First-principles data

In2Se (space group P-3m1, no. 164)
functional: BEEF-vdW
average DOS within approximately ±0.2 eV of the Fermi level: 0.301 states/eV per atom
average Fermi velocity: 8.804 10⁵ m/s

Ni3Co (space group P63/mmc)
functional: PBEsol
V/N: 10.4 Å³/atom

SnTiSe4 (space group P-42c, no. 112), at a pressure of 4.5 GPa
functional: PBEsol
V/N: 24.4 Å³/atom

TiWRu3Co3 (space group P-4m2, no. 115), (100)-plane biaxial strain: +2%
functional: TM
theoretical band gap: 0.00 eV

Pt2Pd5 (space group C2/m, no. 12), (001)-plane biaxial strain: +1%
functional: r2SCAN
longest Pd bond length in the first coordination shell: 2.811 angstrom
out-of-plane strain ε_⊥ for the (001) orientation: -1.363 %

Ca2Hf2S3O3 (space group Fmm2, no. 42)
functional: evGW0@r2SCAN
theoretical band gap: 3.35 eV

La2Y3LuO9 (space group P3m1, no. 156), (10-10)-plane biaxial strain: -0.8%
functional: PBEsol
V/N: 14.0 Å³/atom

GaB3P2Sb2 (space group Amm2, no. 38)
functional: PET-OMAD-S (machine-learned potential)
Hill shear modulus: 59.86 GPa
Young's modulus (Voigt–Reuss–Hill average): 150.9 GPa
ν_H: 0.261
Vickers hardness (empirical model): 9.039 GPa
polycrystalline longitudinal sound velocity: 5.995 km s⁻¹
polycrystalline shear wave velocity: 3.412 km s⁻¹